First-principles data

Calculations on In4Al2PAs5 [P3m1, #156] with r2SCAN meta-GGA yield a cell parameter a of 4.180 Å, a cell parameter along the c axis of 20.67 Å, a mass density of 4.878 g/cm3 and a mean distance to the closest neighbouring atom of 2.524 Å.
With PBEsol+SOC, we obtain for C14H24CoN2O15As4 [C2/c] (on the lattice of C14H24CoN2O15P4) (remark: doubtful: the run may have ended in a false, metastable or unconverged electronic or spin state) a largest on-site spin moment of 0.976 μ_B and a maximum absolute site-resolved orbital moment m_orb of 0.036 μ_B.
Calculations on AlGaP2Te4Se4 [P1, #1] (ε_[100] = -0.5%, uniaxial) with DFT (PBEsol) yield an average electron effective mass of 0.60 m0.
With r2SCAN+D3(BJ), we obtain for VS3 [P-1, #2] a net spin moment of 0.00 Bohr magnetons per atom.
With DFT (PBEsol), we obtain for CaPd2SiP [I4mm, #107] a formation enthalpy of -0.91 eV per atom.
Calculations on Ca2Cr2O5 [P4/mmm] with HSE06 hybrid DFT (remark: not the ground state) yield a formation enthalpy of -2.46 eV per atom.
With rVV10, we obtain for FeMoS4Cl [P4/nmm, #129] a lowest zone-center optical phonon frequency (negative if imaginary) of -89.74 1/cm.
With DFT-LDA, we obtain for LiAgSnN2 [P-4m2, #115] (remark: doubtful: it includes the strain energy of another functional's geometry) a formation enthalpy of 0.14 eV per atom.
Calculations on EuHg [R-3m, #166] with DFT (PBEsol) yield a net spin moment of 3.67 Bohr magnetons per atom.
Calculations on Hf2WAl2Ga [C2/m, #12] (strained +4.5% in shear between [001] and [010]) with MS-B86bl yield a density of electronic states g(E) within roughly 0.2 eV on either side of the Fermi level of 0.613 states/eV per atom.
Calculations on C5H12Cl2N2Pd [P212121, #19] with rVV10 (remark: doubtful: the cell isn't fully relaxed) yield a computed VBM–CBM gap of 1.97 eV.
With r2SCAN meta-GGA, we obtain for Ru2CoNiAl4 [P4mm, #99] a bulk modulus K of 200 GPa.
Calculations on K5AgO2Se [P4/mmm, #123] with DFT (PBEsol) yield a formation enthalpy of -1.03 eV per atom.
Calculations on RuCo3Ag [R3m, #160] (pressure: 2 GPa) with DFT-LDA yield a density of electronic states g(E) within roughly 0.2 eV on either side of the Fermi level of 1.261 states/eV per atom, a spin polarization near the Fermi level of -33.81 % and a largest on-site spin moment of 1.653 μ_B.
With SevenNet-l3i5 (machine-learned potential), we obtain for Nb2V2PdIn [Cmm2] (-2.4% uniaxial strain along [010], other dimensions held) (remark: doubtful: it relaxed to a cell whose proportions differ from the given one's by over 8%) an energy relative to the unstrained structure of 6.962 meV/atom and a uniaxial normal stress (compression negative) of -5.729 GPa.
Calculations on B7P2AsSb4 [R3m, #160] with PET-MAD-S 1.6 (machine-learned potential) yield a volume per atom of 15.6 Å^3/atom.
Calculations on BaHfPd2Sb2 [P-3m1, #164] with MS-PBEl yield a density of electronic states g(E) within roughly 0.2 eV on either side of the Fermi level of 0.382 states/eV per atom.
With r2SCAN+D3(BJ), we obtain for CuZrF6 (copper(II) hexafluorozirconate) [P-3, #147] a cell parameter a of 5.341 Å, a cell parameter along the c axis of 13.22 Å, a mass density of 4.100 g/cm3, a mean distance to the closest neighbouring atom of 1.974 Å and a minimum distance from Cu to any other atom of 1.997 Å.
Calculations on Ti4Mo [I4/m, #87] (ε_[100] = +1.5%, uniaxial) with HSE06 hybrid DFT yield a density of electronic states g(E) within roughly 0.2 eV on either side of the Fermi level of 0.953 states/eV per atom.
With vdW-DF2, we obtain for MgZrO3 (magnesium zirconate) [P4mm, #99] an average electron effective mass of 0.45 m0.
Calculations on B6P5As [Cm, #8] (strained +1.12% in shear between [001] and [010]) with GFN1-xTB (tight binding) (remark: doubtful) yield an average electron effective mass of 0.49 m0.
With MACE-MPA-0 (machine-learned potential), we obtain for CdHg3MgSe5 [R3m, #160] (pressure: 1.5 GPa) a volume per atom of 29.1 Å^3/atom.
With SevenNet-l3i5 (machine-learned potential), we obtain for CsRbAu6Se4 [Cm, #8] a volume per atom of 26.7 Å^3/atom.
With r2SCAN meta-GGA, we obtain for MgZn2Te3 [P-3m1, #164] a formation enthalpy of -0.46 eV per atom.